First-principles data

formula; symmetry; theory; total magnetic moment per atom [Bohr magnetons per atom]; measured
NbFeGa; P-62m; r²SCAN; 0.00; -
lanthanum manganese scandium oxide (LaMn3Sc4O12); No. 204; r2SCAN+U; 0.00; -
scandium titanium tin nitride (ScTi2SnN); No. 123; r²SCAN; 0.00; -
cesium lithium molybdenum fluoride (Cs2LiMo3F12); No. 166; r2SCAN+U; 0.50; -
FePd12Sn3 intermetallic; No. 123; r²SCAN; 0.30; -
copper nickel manganese oxide (Cu2NiMn3O8); No. 166; r2SCAN+U; 0.50; CuNi0.5Mn1.5O4 (alloy, spinel): saturation moment per atom = 0.45 μB (4.2 K)
hafnium vanadium oxide (HfV3O9); No. 9; r2SCAN+U; 0.08; -
calcium lutetium tungsten oxide (Ca2LuWO6); No. 12; r2SCAN+U; 0.00; -
MnRhZn2 intermetallic; No. 225; r²SCAN; 0.00; -
Sc8Ga2Al intermetallic; No. 71; r²SCAN; 0.00; -
Ni13Au3; Amm2; r²SCAN; 0.61; -
NbCo8; I4/mmm; r²SCAN; 1.35; -